First-principles data

| formula | case | theory | remark | O K-edge XAS peak cross-section (1st of 2 peaks) [Mb] | oxygen K-edge photoabsorption cross section at peak 2 of 2 [Mb] |
|---|---|---|---|---|---|
| amorphous phase of InGaZnO4 (3 K/ps quench) | O atom (neighbours Ga at 1.82 Å (which has 4 O), Zn at 1.98 Å (4 O), Zn at 2.02 Å (5 O), Zn at 2.11 Å (5 O)), pristine structure from quench run 6, 1 eV line broadening, absolute energy scale set by the measured peak of ZnO | r2SCAN with half a core hole | not checked against measurements; a learned potential made the glass | 0.78 | 1.18 |